First-principles data

crystal & symmetry & theory & result & experimental value \\
\hline
Zn$_{2}$SrF$_{6}$ & P$\bar{3}$1m & DFT (r2SCAN) & calculated density 4.34 g/cm³; energy relative to competing phases 13 meV/atom; energy of cohesion 4.24 eV atom⁻¹ & - \\
MgScAlO4 & Imma & DFT (r2SCAN) & calculated density 3.55 g/cm³; energy of cohesion 6.31 eV atom⁻¹ & - \\
GaMg$_{2}$LiTe$_{4}$ & I$\bar{4}$2m & DFT (r2SCAN) & calculated density 4.11 g/cm³; energy relative to competing phases 10 meV/atom; energy of cohesion 3.01 eV atom⁻¹ & - \\
AlZnAg$_{6}$Ru$_{6}$Ge$_{2}$Si$_{2}$ & P4mm & DFT (PBEsol) & calculated density 10.01 g/cm³; energy relative to competing phases 50 meV/atom; total DOS at the Fermi energy 0.47 per eV per atom & - \\
Ti$_{3}$MgN$_{4}$ & Pm$\bar{3}$m & DFT (r2SCAN) & calculated density 4.91 g/cm³; energy relative to competing phases 6 meV/atom; energy of cohesion 6.13 eV atom⁻¹; total DOS at the Fermi energy 0.24 per eV per atom & - \\
CdI2-type TiTe$_{2}$ & - & optB86b-vdW & calculated density 6.34 g/cm³; energy relative to competing phases -28 meV/atom; total DOS at the Fermi energy 0.50 per eV per atom & density = 6.28 g/cm³ \\
Fe$_{8}$Tl$_{5}$S$_{10}$ & I4/m & DFT (r2SCAN) & calculated density 6.13 g/cm³; energy relative to competing phases -11 meV/atom; energy of cohesion 3.90 eV atom⁻¹ & - \\
ScCd2 & P6222 & DFT (r2SCAN) & calculated density 6.79 g/cm³; energy relative to competing phases 136 meV/atom; energy of cohesion 2.20 eV atom⁻¹; total DOS at the Fermi energy 0.75 per eV per atom & - \\
L12 Ni$_{3}$Fe & - & DFT (r2SCAN) & calculated density 8.89 g/cm³; energy relative to competing phases -29 meV/atom; energy of cohesion 4.77 eV atom⁻¹; total DOS at the Fermi energy 0.60 per eV per atom & - \\
NiKF$_{5}$ & Pna2$_{1}$ & DFT (r2SCAN) & calculated density 3.32 g/cm³; energy relative to competing phases 11 meV/atom; energy of cohesion 3.57 eV atom⁻¹ & - \\
chalcopyrite Ga$_{0.5}$Al$_{0.5}$N & - & DFT (r2SCAN) & calculated density 4.75 g/cm³; energy relative to competing phases 14 meV/atom; energy of cohesion 5.13 eV atom⁻¹ & - \\
SnCd$_{3}$Cs$_{2}$Se$_{6}$ & C2/c & r²SCAN+rVV10 & calculated density 4.99 g/cm³; energy relative to competing phases 2 meV/atom; energy of cohesion 3.03 eV atom⁻¹ & - \\
Sc3HfN4 & Pm-3m & DFT (r2SCAN) & calculated density 6.75 g/cm³; energy relative to competing phases -1 meV/atom; energy of cohesion 6.88 eV atom⁻¹; total DOS at the Fermi energy 0.14 per eV per atom & - \\
ReVN$_{4}$H$_{4}$ & Pmma & r²SCAN+rVV10 & calculated density 6.47 g/cm³; energy relative to competing phases -53 meV/atom; energy of cohesion 4.71 eV atom⁻¹ & - \\
Lu$_{2}$Ca$_{3}$Si$_{3}$O$_{12}$ & Ia$\bar{3}$d & DFT (r2SCAN) & calculated density 5.14 g/cm³; energy relative to competing phases -14 meV/atom; energy of cohesion 6.60 eV atom⁻¹ & - \\
IrZrSb & F$\bar{4}$3m & r²SCAN+rVV10 & calculated density 10.71 g/cm³; energy of cohesion 6.55 eV atom⁻¹ & - \\
SnPdMg & R$\bar{3}$m & DFT (r2SCAN) & calculated density 6.72 g/cm³; energy relative to competing phases 13 meV/atom; energy of cohesion 3.55 eV atom⁻¹; total DOS at the Fermi energy 0.30 per eV per atom & - \\
Mo$_{2}$SiSe$_{2}$S$_{4}$ & P2$_{1}$/c & r²SCAN+rVV10 & calculated density 4.13 g/cm³; energy relative to competing phases 17 meV/atom; energy of cohesion 4.65 eV atom⁻¹ & - \\
ScAg3 & I4/mmm & DFT (r2SCAN) & calculated density 8.46 g/cm³; energy relative to competing phases 40 meV/atom; energy of cohesion 3.35 eV atom⁻¹; total DOS at the Fermi energy 0.41 per eV per atom & - \\
NbTi$_{3}$Zr$_{2}$CsO$_{13}$ & P$\bar{1}$ & r²SCANh & calculated density 3.66 g/cm³; energy relative to competing phases 76 meV/atom & - \\
Sn$_{2}$CuCoHf$_{2}$ & P$\bar{4}$2c & DFT (r2SCAN) & calculated density 10.44 g/cm³; energy relative to competing phases -69 meV/atom; energy of cohesion 5.09 eV atom⁻¹ & - \\
CdCuO$_{2}$ & P4/mmm & r²SCAN+U & calculated density 7.52 g/cm³; energy relative to competing phases 127 meV/atom & - \\
PdNi$_{2}$Co & P4/mmm & DFT (r2SCAN) & calculated density 9.86 g/cm³; energy relative to competing phases 63 meV/atom; energy of cohesion 4.47 eV atom⁻¹; total DOS at the Fermi energy 1.00 per eV per atom & - \\
ThIn$_{2}$F$_{6}$ & P$\bar{6}$2m & DFT (r2SCAN) & calculated density 6.15 g/cm³; energy relative to competing phases 74 meV/atom; energy of cohesion 5.01 eV atom⁻¹ & - \\